| Crystal | Theory | Remark | Result |
|---|---|---|---|
| melt-quenched amorphous Ge23As9Se68 | r2SCAN+rVV10 | a learned potential made the glass | density 4.169 g/cm3; elastic modulus (E) 14.2 GPa; mean coordination number 2.55; mean bond length 2.390 Å; energy of formation ΔEf -0.146 eV/atom |
| amorphous Sb35As24Se41 | r2SCAN | a learned potential made the glass | εs 29.9 |
| melt-quenched amorphous Zr0.44Mg0.31Hf0.25O1.381N0.206 | r2SCAN with HSE06's shift | a learned potential made the glass | theoretical Tauc gap 4.17 eV; index of refraction at 633 nm 2.141 |
| melt-quenched amorphous (ZnO)0.64(ZrO2)0.2(SnO2)0.16 | r2SCAN+rVV10 | a learned potential made the glass | density 5.811 g/cm3; elastic modulus (E) 110 GPa; mean coordination of the cations 4.93; mean bond length 2.038 Å; energy of formation ΔEf -2.12 eV/atom |
| melt-quenched amorphous (SnO2)0.73(ZnO)0.27 | r2SCAN with HSE06's shift | a learned potential made the glass | index of refraction at 633 nm 2.076 |
| amorphous W76P24 | r2SCAN | a learned potential made the glass | density 15.89 g/cm3; mean coordination number 11.8; mean bond length 2.793 Å; energy of formation ΔEf 0.129 eV/atom |
| melt-quenched amorphous Al0.37Si0.34Hf0.29O0.797N0.679 | r2SCAN+rVV10 | a learned potential made the glass | density 5.453 g/cm3; elastic modulus (E) 176 GPa; mean coordination of the cations 4.74; mean bond length 1.916 Å; energy of formation ΔEf -2.35 eV/atom |
| melt-quenched amorphous (HfO2)0.89(TiO2)0.11 | r2SCAN+rVV10 | a learned potential made the glass | density 8.689 g/cm3; elastic modulus (E) 140 GPa; mean coordination of the cations 6.28; mean bond length 2.087 Å; energy of formation ΔEf -3.68 eV/atom |
| amorphous Ta70Te30 oxide | r2SCAN with HSE06's shift | a learned potential made the glass | theoretical Tauc gap 4.26 eV; index of refraction at 633 nm 2.115 |
| melt-quenched amorphous (ZrO2)0.66(TiO2)0.082(Nb2O5)0.031(TeO2)0.227 | r2SCAN | a learned potential made the glass | εs 20.5 |
| melt-quenched amorphous (ZnO)0.788(Ga2O3)0.212 | r2SCAN | a learned potential made the glass | εs 12.5 |
| amorphous Al78Zr12Si10 oxide | r2SCAN with HSE06's shift | a learned potential made the glass | theoretical Tauc gap 5.74 eV; index of refraction at 633 nm 1.713 |
| amorphous Sn53Ga39W8 oxide | r2SCAN with HSE06's shift | a learned potential made the glass | theoretical Tauc gap 3.03 eV; index of refraction at 633 nm 2.013 |
| melt-quenched amorphous As25Sb14Se61 | r2SCAN | a learned potential made the glass | εs 13.9 |
| melt-quenched amorphous La0.45Si0.4Al0.15O0.904N0.531 | a learned potential | - | density 4.721 g/cm3; atom density 69.43 atoms/nm³; average cation CN 5.382 |
| amorphous Si54Al26Y14B6 oxynitride with 45% N | r2SCAN | a learned potential made the glass | εs 9.56 |